* HfLiRbF6 [F-43m, #216]: r2SCAN+rVV10 density 4.69 g/cm³, energy above competing phases 57 meV/atom, cohesive energy 5.29 eV/atom
* Mg2NiCu3 [R-3m]: r2SCAN meta-GGA density 6.02 g/cm³, energy above competing phases -2 meV/atom, cohesive energy 3.43 eV/atom, states at Fermi level 0.33 per eV per atom
* CoMnSi2 [P21, #4]: r2SCAN+rVV10 largest atomic moment 1.76 μB, magnetisation 0.54 T, size of the spin polarisation at Fermi level 68 %, lead of parallel spins over the best other order 15 meV per magnetic atom
* Tl2RhLi [Fm-3m, #225]: GGA-PBEsol theoretical band gap 0.00 eV
* Ni2Mo3O8 [P63mc], compare: mixture: RPBE against the same mixture energy in RPBE above the mixture of its competing phases -64 meV per atom
* Co2FeB [Pnma, #62]: GGA-PBE largest atomic moment 2.30 μB, magnetisation 1.43 T, size of the spin polarisation at Fermi level 67 %, lead of parallel spins over the best other order 90 meV per magnetic atom
* Nb2MgBa3O9 [P-3m1, #164]: HSE06 hybrid DFT theoretical band gap 4.27 eV
* CsCaFeTe3 [Cmcm]: HSE06 hybrid DFT theoretical least direct gap 1.73 eV
* Sr2EuBiO6 [R-3]: r2SCAN+rVV10 formation energy -2.53 eV/atom
* Ir2Lu3Ge3 [Cmcm, #63]: GGA-PBE density 12.05 g/cm³, energy above competing phases 0 meV/atom, cohesive energy 5.68 eV/atom, states at Fermi level 0.39 per eV per atom
* GdSI [P21/c, #14]: r2SCAN+D3 largest atomic moment 6.98 μB, magnetisation 0.00 T, lead of parallel spins over the best other order -2 meV per magnetic atom
* OsMgGdB6 [P2/m, #10]: r2SCAN meta-GGA density 7.88 g/cm³, cohesive energy 6.07 eV/atom, states at Fermi level 0.17 per eV per atom